Calculated properties

At the HSE06@PBE level, a sheet of tungsten(IV) selenide (isotropic in-plane strain of +2%) shows a valence band maximum below the vacuum level of 5.32 eV.
According to GGA-PBEsol, tungsten dioxydichloride (space group Pmc2_1) ([100] axis strained uniaxially by -3%) (remark: doubtful) has a directional harmonic mean hole mass ⟨1/mh*⟩⁻¹ of 1.571 m_e.
At the GGA-PBE level, niobium monophosphide (space group P-6m2) shows a D_calc of 6.418 g cm⁻³, a mean distance to the closest neighbouring atom of 2.546 Å, an a-axis lattice constant of 3.330 Å, a c-axis lattice parameter of 3.339 Å and an average P-site bond length (6 nearest neighbors) of 2.546 Å. Experiment gives NbP (tetragonal, I41md) a density of 6.5 g/cm³ (298 K).
At the SevenNet-l3i5 (machine-learned potential) level, FePtNi6 (space group P4/mmm) shows a G_Hill of 80.98 GPa, a Young's modulus (Voigt–Reuss–Hill average) of 216.7 GPa, a C11 of 289.3 GPa, a C12 of 191.9 GPa, a C13 of 187.8 GPa and a C33 of 293.6 GPa.